Simulation summary

An O atom (neighbours Ga at 1.85 Å (which has 4 O), Ga at 1.85 Å (4 O), Ga at 1.92 Å (3 O); 3.68 Å from the defect) at an O vacancy holding one H (charge 0; as H on metal; the missing O was bonded to 3 Ga; nearest metals Ga at 1.8 Å, Ga at 2.3 Å, Ga at 2.8 Å, Ga at 3.1 Å and Ga at 3.6 Å) in Ga2O3 with an amorphous structure was studied in HSE06 on r²SCAN geometries (remark: a learned potential made the glass; this form is never the stable one in HSE06), where its s-channel spin population in the atom's projector augmented-wave sphere equals 0.019 electrons and its p-projected spin density integrated over the atomic PAW sphere equals 0.048 electrons. An H atom (no metal; nearest O at 2.91 and 3.33 Å; H at 0.747 Å) at an O vacancy with two H 3.0 Å away (charge +1; as H2; the missing O was bonded to 1 Ga and 2 Zn; the metals nearest to the vacant site are Ga at 1.8 Å, Zn at 2.6 Å, Zn at 2.8 Å, In at 3.1 Å and Ga at 3.7 Å) in amorphous InGaZnO4 of low density (4.75 g/cm³) was studied in HSE06 on r²SCAN geometries (remark: a learned potential made the glass; the structure isn't a minimum in HSE06; this form is never the stable one in HSE06), where its s-channel spin population in the atom's projector augmented-wave sphere equals 0.001 electrons. Within HSE06 on r²SCAN geometries, an O atom (neighbours Ga at 1.81 Å (which has 4 O), Zn at 1.90 Å (4 O), Zn at 1.97 Å (5 O); 2.46 Å from the defect) at an O vacancy with two H 3.8 and 4.0 Å away (charge +1; as unbonded H and H on metal; the missing O was bonded to 3 Ga; the metals nearest to the vacant site are Ga at 1.7 Å, Ga at 2.1 Å, Ga at 2.5 Å, Ga at 3.0 Å and Ga at 3.4 Å) in amorphous Ga-Zn-O with Ga:Zn = 5:1 (remark: a learned potential made the glass; this form is never the stable one in HSE06) is found to have a s-channel spin population in the atom's projector augmented-wave sphere of 0.003 electrons and a p-projected spin density integrated over the atomic PAW sphere of 0.046 electrons. Within r2SCAN meta-GGA, a Ga atom (neighbours O at 1.82, 1.88 and 1.88 Å; nearest metal Zn at 2.74 Å; 1.73 Å from the defect) with the most spin in its sphere at an O vacancy holding one H (charge 0; as H on metal; the missing O was bonded to 1 Ga and 2 Zn; nearest metals Zn at 1.2 Å, Ga at 1.7 Å, Zn at 2.5 Å, Zn at 3.3 Å and Ga at 3.4 Å) in amorphous Ga-Zn-O with Ga:Zn = 1:2 (remark: a learned potential made the glass; it may ionize in a larger cell; this form is never the stable one in HSE06) is found to have a s-channel spin population in the atom's projector augmented-wave sphere of 0.093 electrons, a p-projected spin density integrated over the atomic PAW sphere of 0.092 electrons and a d-orbital spin population in the atom's PAW sphere of 0.003 electrons.